DFT results

| crystal | case | functional | remark | reaction energy of formation from gaseous H₂ [eV] |
|---|---|---|---|---|
| atomic H adsorbed on Rh(111) precovered with 1.9 (MeCp) per nm² | 1.57 nm² cell | optB88-vdW//rev-vdW-DF2 | the same calculation in rev-vdW-DF2 missed its lab check on clean surfaces | -0.43 |